First-principles data

* bare alpha-Al2O3 (0001), C atom (bonded to H and 2 C) of intact adsorbed acetylacetone (enol), surface concentration Γ = 0.73 nm⁻²: r2SCAN ΔSCF on r2SCAN+rVV10 geometries (remark: not checked against measurements; at best metastable, as a reacted form is lower; less sure, as electrons probably drifted into a level that the hole pulls down) C 1s binding energy shift relative to C bonded to H and 2 C in gas-phase acetylacetone 0.48 eV, final-state (screening) part of the C 1s shift (relative to C bonded to H and 2 C in gaseous Hacac) -1.05 eV
* SiO2(101) (α-cristobalite, single SiOH: 4.9 nm⁻²), C atom (in C3H7ClSi; bonded to 3 H and C) of the adsorbed product of the step O-Si(nPr)Cl2* + H → O-Si(nPr)Cl* + HCl (earlier: Si(nPr)Cl3 binds at O-H and loses Cl as HCl), surface concentration Γ = 0.61 nm⁻²: r2SCAN ΔSCF on r2SCAN+rVV10 geometries (remark: not checked against measurements; the product may have lower forms) core-level C 1s binding-energy shift (relative to C bonded to 3 H and C in gaseous Si(nPr)Cl3) -0.66 eV, initial-state part of the C 1s shift (relative to C bonded to 3 H and C in gaseous Si(nPr)Cl3) 0.02 eV, final-state (screening) part of the C 1s shift (relative to C bonded to 3 H and C in gaseous Si(nPr)Cl3) -0.68 eV
* bare NiSi(010), in the setting Pnma, whose b is the shortest axis, C atom (in CH3; bonded to 3 H, and to Si of the surface) of reacted AlHMe2 (split into CH4Al (on Ni and Si) and CH3 (on Si)), coverage 0.89 per nm²: RPBE ΔSCF on r2SCAN+rVV10 geometries (remark: not checked against measurements; the thin slab distorts; the surface is metastable, as it has a lower form; other products may be lower) core-level C 1s binding-energy shift (relative to C bonded to 3 H and Al in gaseous AlHMe2, after adding the adsorbate-free surface's work function) -1.56 eV
* bare C54-TiSi2(001), C atom (bonded to H, O and 2 C) of intact adsorbed iPrOH, coverage 0.64 per nm²: r2SCAN ΔSCF on r2SCAN+rVV10 geometries (remark: not checked against measurements; the thin slab distorts; the surface is metastable, as it has a lower form) core-level C 1s binding-energy shift (relative to C bonded to H, O and 2 C in gaseous iPrOH, after adding the adsorbate-free surface's work function) -0.91 eV, initial-state part of the C 1s shift (relative to C bonded to H, O and 2 C in gaseous iPrOH, after adding the adsorbate-free surface's work function) 1.30 eV, final-state (screening) part of the C 1s shift (relative to C bonded to H, O and 2 C in gaseous iPrOH, after adding the adsorbate-free surface's work function) -2.21 eV
* SiO2/4H-SiC(11-20) interface, C atom (bonded to 4 Si at 1.83 to 1.91 Å; 1.9 Å from the defect's centre; 2.3 Å into the 4H-SiC from the interface) at a Si dangling bond (backed by three C) (charge -1; 0.6 Å into the 4H-SiC from the interface) in a stack: r2SCAN ΔSCF on HSE06 geometries (remark: atoms' shifts narrowly missed their lab check; one small model of the interface) ΔBE(C 1s) vs. the interior average of defect-free 4H-SiC -1.19 eV
* bare, unpassivated (110) RuAl, C atom (bonded to 3 H and Al) of intact adsorbed AlMeCl2, surface concentration Γ = 1.00 nm⁻²: RPBE ΔSCF on r2SCAN+rVV10 geometries (remark: not checked against measurements; at best metastable, as a reacted form is lower) core-level C 1s binding-energy shift (relative to C bonded to 3 H and Al in gaseous AlMeCl2, after adding the adsorbate-free surface's work function) -2.71 eV
* hydroxylated monoclinic HfO2(-111), with 2.3 terminal OH and 2.3 bridging OH per nm², C atom (bonded to 2 F and C) of intact adsorbed hexafluorobutadiene, coverage 0.76 per nm²: HSE06 ΔSCF on r2SCAN+rVV10 geometries (remark: not checked against measurements; a bond of the surface opens) C 1s core-level shift with respect to C bound to 2 F and another C in gaseous C4F6 -1.62 eV
* Ir(111) with one fcc-bound O atom per four top-layer Ir atoms (2×2 periodicity), C atom (in C5H4N; bonded to H, N and C) of reacted pyridine (split into C5H4N (on Ir and O) and H (on Ir)), surface concentration Γ = 0.98 nm⁻²: RPBE ΔSCF on r2SCAN+rVV10 geometries (remark: not checked against measurements; other products may be lower) core-level C 1s binding-energy shift (relative to C bonded to H, N and C in gaseous pyridine, after adding the adsorbate-free surface's work function) -1.14 eV
* bare CoSi2(111), ending in a Si-Co-Si trilayer, C atom (in C2H5Zn; bonded to 2 H, C and Zn) of reacted ZnEt2 (split into C2H5Zn (on Co and Si) and C2H5 (on Si)), coverage 0.91 per nm²: PBEsol ΔSCF on r2SCAN+rVV10 geometries (remark: not checked against measurements; other products may be lower) core-level C 1s binding-energy shift (relative to C bonded to 2 H, C and Zn in gaseous ZnEt2, after adding the adsorbate-free surface's work function) -1.63 eV
* pristine Rh(111), C atom (in C4H4S; bonded to H, C and S, and to Rh of the surface) of reacted thiophene (rearranged), surface concentration Γ = 1.01 nm⁻²: RPBE ΔSCF on r2SCAN+rVV10 geometries (remark: not checked against measurements; other products may be lower) core-level C 1s binding-energy shift (relative to C bonded to H, C and S in gaseous thiophene, after adding the adsorbate-free surface's work function) -1.54 eV
* anatase TiO2(001) hydroxylated to 4.7 terminal OH groups/nm², C atom (in C9H21O6Ti; bonded to H, O and 2 C; one of 2 alike) of the adsorbed product of the step O-Ti(OiPr)3* + O3 → O-Ti(OiPr)2(OCMe2-OOOH)* (earlier: Ti(OiPr)4 binds at O-H and loses OiPr as iPrOH), surface concentration Γ = 0.78 nm⁻²: HSE06 ΔSCF on r2SCAN+rVV10 geometries (remark: not checked against measurements; the real surface's full reconstruction is left out; the product may have lower forms) core-level C 1s binding-energy shift (relative to C bonded to H, O and 2 C in gaseous Ti(OiPr)4) -0.63 eV
* bare Si(100), with buckled dimers (p(2×2)), C atom (bonded to 2 C and O) of intact adsorbed hexafluoroacetylacetone (enol), coverage 0.85 per nm²: HSE06 ΔSCF on r2SCAN+rVV10 geometries (remark: not checked against measurements; less sure, as electrons probably drifted into a level that the hole pulls down) BE(C 1s) minus that of C bonded to O and 2 C in H(hfac) gas with non-H neighbors at 1.23, 1.43 and 1.54 Å -2.90 eV
* pristine Cu(111), C atom (bonded to 3 H and Al, and to Cu of the surface) of intact adsorbed AlMe3, surface concentration Γ = 1.14 nm⁻²: r2SCAN ΔSCF on r2SCAN+rVV10 geometries (remark: not checked against measurements) ΔEB(C 1s) relative to C bound to 3 H and Al in gaseous Me3Al, after adding the work function Φ of the adsorbate-free surface -1.17 eV, initial-state part of the C 1s shift (relative to C bonded to 3 H and Al in gaseous AlMe3, after adding the adsorbate-free surface's work function) 1.77 eV, final-state (screening) part of the C 1s shift (relative to C bonded to 3 H and Al in gaseous AlMe3, after adding the adsorbate-free surface's work function) -2.94 eV
* Ge(100)-(2×1) with one SH and one H coadsorbed on each dimer in a non-alternating arrangement along the row, C atom (in C3H9Si; bonded to 3 H and Si; one of 3 alike) of the adsorbed product of the step S-H* + SiMe3(NMe2) → S-SiMe3* + HNMe2, surface concentration Γ = 0.78 nm⁻²: HSE06 ΔSCF on r2SCAN+rVV10 geometries (remark: not checked against measurements; the product may have lower forms) C 1s core-level shift relative to C bonded to 3 H and one Si in gas-phase SiMe3(NMe2) -0.79 eV
* pristine Mo(110), C atom (bonded to H and 2 C, and to Mo of the surface; C-C 1.45 Å, C-surface Mo 2.20 Å; one of 3 alike) of intact adsorbed aniline, surface concentration Γ = 0.89 nm⁻²: PBEsol ΔSCF on r2SCAN+rVV10 geometries (remark: not checked against measurements) C 1s binding energy shift vs. gaseous aniline (reference C bonded to H and 2 C, bond lengths to non-H atoms 1.39 and 1.40 Å) after adding the work function of the surface without the adsorbate -0.83 eV
* pristine Ru(0001), C atom (bonded to H, O and C, and to 2 Ru of the surface) of intact adsorbed MeCHO, surface concentration Γ = 0.99 nm⁻²: PBEsol ΔSCF on r2SCAN+rVV10 geometries (remark: not checked against measurements; at best metastable, as a reacted form is lower) core-level C 1s binding-energy shift (relative to C bonded to H, O and C in gaseous MeCHO, after adding the adsorbate-free surface's work function) -3.10 eV
* InGaZnO4 (amorphous, bare surface), C atom (in CH3; bonded to 3 H, and to Ga of the surface) of the adsorbed product of the step AlMe2* → AlMe* + Me* (earlier: AlMe3 monomer dissociates at its bond to Me), surface concentration Γ = 0.86 nm⁻²: r2SCAN ΔSCF on r2SCAN+rVV10 geometries (remark: not checked against measurements; one small patch, and a learned potential made the glass; the product may have lower forms) ΔBE(C 1s) vs. C bonded to 3 H and Al in AlMe3(g) 0.20 eV, C 1s BE shift (initial-state only, vs. C bound to 3 H and Al in Me3Al gas) 1.48 eV, final-state (screening) part of the C 1s shift (relative to C bonded to 3 H and Al in gaseous AlMe3) -1.28 eV
* pristine Co(0001), C atom (bonded to H and 2 C) of intact adsorbed aniline, surface concentration Γ = 1.19 nm⁻²: RPBE ΔSCF on r2SCAN+rVV10 geometries (remark: not checked against measurements) C 1s binding energy shift vs. gaseous aniline (reference C bonded to H and 2 C, bond lengths to non-H atoms 1.39 and 1.39 Å) after adding the work function of the surface without the adsorbate -0.45 eV
* pristine W(110), C atom (bonded to H and 2 C, and to 2 W of the surface; one of 2 alike) of intact adsorbed (2,4-dimethylpentadienyl)(ethylcyclopentadienyl)ruthenium, surface concentration Γ = 0.88 nm⁻²: RPBE ΔSCF on r2SCAN+rVV10 geometries (remark: not checked against measurements; partly dissociated, with a bond stretched by over 18%) core-level C 1s binding-energy shift (relative to C bonded to H, 2 C and Ru in gaseous Ru(EtCp)(dmpd), 1.43, 1.43 and 2.19 Å from its heavy neighbours, after adding the adsorbate-free surface's work function) -0.71 eV
* bare NiAl(110), C atom (bonded to O and Co; one of 2 alike) of intact adsorbed Co(CO)3(NO), coverage 1.08 per nm²: RPBE ΔSCF on r2SCAN+rVV10 geometries (remark: not checked against measurements) C 1s BE shift (adsorbate-free surface WF added, ref. C bound to O and Co in Co(CO)3(NO) gas) -2.72 eV
* ordered Hf0.5Zr0.5O2 (space group Pc, #7), H_i–C_O, polar orthorhombic phase, Hf and Zr in alternate (001) planes, charge -3, on the O site with 2 Hf at 2.13 to 2.25 Å and 2 Zr at 2.13 to 2.26 Å, atom: C with 2 Zr at 2.09 to 2.12 Å, 2 Hf at 2.10 to 2.15 Å and 3 O at 2.67 to 2.71 Å, part of the defect: r2SCAN ΔSCF (remark: such values missed their lab check) ΔEB(C 1s) relative to C_O (q = -2) -0.01 eV, initial-state C 1s binding-energy shift with respect to the C_O defect with charge -2 -0.01 eV, final-state relaxation contribution to the C 1s BE shift (reference: C on the O sublattice at charge -2) 0.00 eV
* β-Si3N4(0001) with 6.0 OH and 6.0 NH per nm², C atom (in C6H18HfN3; bonded to 3 H and N; one of 6 alike) of the adsorbed product of the step O-H* + Hf(NMe2)4 → O-Hf(NMe2)3* + HNMe2, coverage 0.67 per nm²: r2SCAN ΔSCF on r2SCAN+rVV10 geometries (remark: not checked against measurements; the surface is metastable, as it has a lower form; the product may have lower forms) C 1s CLS vs. the C site with one N and 3 H as bonded neighbours in gas-phase TDMAHf 0.06 eV, initial-state C 1s binding energy shift (vs. C bound to 3 H and N in gaseous TDMAH) 0.69 eV, ΔBE_final-state(C 1s) vs. C bonded to 3 H and N in Hf(NMe2)4(g) -0.63 eV